Ba2Cu2TeSF2 (P4mm, No. 99), electrons by HSE06+SOC → Seebeck coefficient at 900 K and a carrier concentration of 1e+18 cm⁻³ -568 uV/K, Seebeck coefficient at 900 K and a carrier concentration of 1e+19 cm⁻³ -372 uV/K, Seebeck coefficient at 900 K and a carrier concentration of 1e+20 cm⁻³ -196 uV/K, Seebeck coefficient at 900 K and a carrier concentration of 1e+21 cm⁻³ -103 uV/K
magnesium hydrogen sulfate (Mg(HSO4)2) (P21/c, No. 14) by DFT (r2SCAN) → phonon cutoff frequency 3358 cm^-1, highest Γ-point LO phonon wavenumber 3358 cm^-1, phonon band centre 701 cm^-1, Θ_D from the first moment of the phonon DOS 1344 K, max. phononic bandgap width 1905 cm^-1, zero-point vibrational energy (ZPVE) 130.3 meV atom⁻¹
YAuGe (P63mc, No. 186), holes by r2SCAN+SOC (remark: The undoped crystal's own electrons and holes change the coefficient by 10 μV/K or more up to 10²⁰ per cm³ at 300 K, up to 10²⁰ at 600 K and up to 10²⁰ at 900 K, and the second set's often at heavier doping and lower temperature too. Those values, of which some even have their sign reversed, hang on the overlap, and on giving electrons and holes the same relaxation time. r2SCAN can close a real gap. HSE06 gives these bands no gap) → peak τ-scaled power factor σS²/τ at 300 K 1.5 ×10¹⁰ W/(m K² s), peak τ-scaled power factor σS²/τ at 600 K 5.4 ×10¹⁰ W/(m K² s), peak τ-scaled power factor σS²/τ at 900 K 12 ×10¹⁰ W/(m K² s)
AgAuTeS3 (P21/m, No. 11) by DFT (r2SCAN) → average self-force constant of Ag 46 N/m, average self-force constant of Au 218 N/m, average self-force constant of Te 146 N/m, average self-force constant of S 130 N/m
Sr2BN2Br (R-3m, No. 166) by DFT (r2SCAN) → phonon cutoff frequency 1806 cm^-1, highest Γ-point LO phonon wavenumber 1806 cm^-1, phonon band centre 353 cm^-1, Θ_D from the first moment of the phonon DOS 678 K, max. phononic bandgap width 633 cm^-1, zero-point vibrational energy (ZPVE) 65.7 meV atom⁻¹
ordered Mg0.5Zn0.5O (Pmc21, No. 26) by DFT (r2SCAN) → u_rms(Mg) along a at 298 K 0.077 Å, r.m.s. amplitude of vibration of magnesium parallel to the b axis at 298 K 0.079 Å, rms vibrational amplitude of magnesium in the c direction at 298 K 0.084 Å, u_rms(Zn) along a at 298 K 0.082 Å, r.m.s. amplitude of vibration of zinc parallel to the b axis at 298 K 0.080 Å, rms vibrational amplitude of zinc in the c direction at 298 K 0.084 Å
SrAl2TeO6 (C2/c, No. 15) by DFT (r2SCAN) → electronic part of the relative permittivity (ε_el) 3.24, lattice contribution to the static dielectric constant 5.07, refractive index n 1.80, birefringence 0.100, R (below E_g) 0.082, clamped-ion polarisability 14.2 Å³ per formula unit
YGeF7 (P21, No. 4) by DFT (r2SCAN) → c_v at 298 K 0.618 J/g·K
Nb7B4C4 (Immm, No. 71) by DFT (r2SCAN) → phonon cutoff frequency 743 cm^-1, phonon band centre 416 cm^-1, Θ_D from the first moment of the phonon DOS 799 K, max. phononic bandgap width 137 cm^-1, zero-point vibrational energy (ZPVE) 77.5 meV atom⁻¹, c_v at 298 K 0.356 J/g·K
trigonal lanthanum fluoride by DFT (r2SCAN) → position of the strongest infrared absorption band 159 cm^-1, IR intensity of the most intense mode 271 km/mol, total infrared absorption intensity 1316 km/mol, largest ω_LO among the polar modes 452 cm^-1
DyAgTe2 (P-421m, No. 113) by r2SCAN and r2SCAN+rVV10 → ordinary index of refraction n_o (E ⊥ c) 3.196, n (E ∥ c) 3.062
AgGa5Se4S4 (P-42m) by HSE06+SOC → ratio of a-axis electrical conductivity to relaxation time at 900 K without doping 0.00095 ×10¹⁸ per Ω m s, undoped electrical conductivity over relaxation time along the c axis at 900 K 0.00060 ×10¹⁸ per Ω m s
B4 magnesium selenide, electrons by HSE06+SOC → Seebeck coefficient at 900 K and a carrier concentration of 1e+18 cm⁻³ -437 uV/K, Seebeck coefficient at 900 K and a carrier concentration of 1e+19 cm⁻³ -244 uV/K, Seebeck coefficient at 900 K and a carrier concentration of 1e+20 cm⁻³ -89 uV/K
C7H4N3OTl (P-1), electrons by r2SCAN+SOC → peak τ-scaled power factor σS²/τ at 300 K 4.9 ×10¹⁰ W/(m K² s), peak τ-scaled power factor σS²/τ at 600 K 7.0 ×10¹⁰ W/(m K² s), peak τ-scaled power factor σS²/τ at 900 K 7.4 ×10¹⁰ W/(m K² s)
NiSnF4 (P-1, No. 2) by r2SCAN+U → phonon cutoff frequency 515 cm^-1, highest Γ-point LO phonon wavenumber 510 cm^-1, phonon band centre 238 cm^-1, Θ_D from the first moment of the phonon DOS 457 K, max. phononic bandgap width 0 cm^-1, zero-point vibrational energy (ZPVE) 44.3 meV atom⁻¹
Sc2TiO5 (Cmcm), at 300 K by DFT (r2SCAN) → frequency at 50% cumulative lattice thermal conductivity for 100 nm grains 116 cm^-1, frequency at 90% cumulative lattice thermal conductivity for 100 nm grains 323 cm^-1
CrSnAsO6 (P42nm, No. 102) by r2SCAN+U → average self-force constant of Cr 367 N/m, average self-force constant of Sn 449 N/m, average self-force constant of As 501 N/m, average self-force constant of O 270 N/m
byströmite (magnesium antimonate) by DFT (r2SCAN) → electronic part of the relative permittivity (ε_el) 3.82, lattice contribution to the static dielectric constant 6.18, refractive index n 1.96, birefringence 0.080, R (below E_g) 0.105, clamped-ion polarisability 11.7 Å³ per formula unit; vs expt.: refractive index = 1.885 (bystromite, at 589 nm)
CdZnS2 (Pmc21), electrons by r2SCAN+SOC → Seebeck coefficient at 600 K and a carrier concentration of 1e+18 cm⁻³ -366 uV/K, Seebeck coefficient at 600 K and a carrier concentration of 1e+19 cm⁻³ -180 uV/K, Seebeck coefficient at 600 K and a carrier concentration of 1e+20 cm⁻³ -57 uV/K
Mg4Te3S (Pmn21) by r2SCAN and r2SCAN+rVV10 → electronic part of the relative permittivity (ε_el) 4.77, lattice contribution to the static dielectric constant 2.48, refractive index n 2.18, birefringence 0.032, R (below E_g) 0.138, clamped-ion polarisability 32.2 Å³ per formula unit
SrSnOTe (Pnma) by HSE06+SOC → intrinsic Seebeck coefficient at 900 K with DOS scattering 606 uV/K
Ag3VSe3S (R3m, No. 160) by r2SCAN+SOC (remark: The undoped crystal's own electrons and holes change the coefficient by 10 μV/K or more up to 10¹⁸ per cm³ at 600 K and up to 10¹⁹ at 900 K, and the second set's often at heavier doping and lower temperature too. Those values hang on the gap, and on giving electrons and holes the same relaxation time. r2SCAN usually makes a gap too narrow. HSE06 gives these bands a gap of 1.53 eV) → electrical conductivity per relaxation time σ/τ of the undoped material at 600 K 0.012 ×10¹⁸ per Ω m s, electrical conductivity per relaxation time σ/τ of the undoped material at 900 K 0.26 ×10¹⁸ per Ω m s
Mn2VO5 (C2/c, No. 15), T = 300 K by r2SCAN+U → frequency ω at which the normalized cumulative κ_L reaches 50% 78 cm^-1, frequency ω at which the normalized cumulative κ_L reaches 90% 286 cm^-1
cadmium selenite (CdSeO3) (Pnma, No. 62), T = 600 K by DFT (r2SCAN) → lattice component of thermal conductivity (κ_l) 2.0 W/m·K, lattice thermal conductivity κ_l in the absence of isotopic disorder 2.1 W/m·K, polycrystalline lattice thermal conductivity (100 nm grain size) 1.8 W/m·K, thermal diffusivity due to phonons 0.72 mm²/s, isochoric volumetric heat capacity 2.83 MJ/(m³ K), heat-capacity-weighted mean anharmonic linewidth relative to frequency (%) 7.3